Simulation summary

[PBE0] EuLu6Mo12O48Zr [P1] (remark: the magnetic order is undecided): net magnetization = 0.10 μB per atom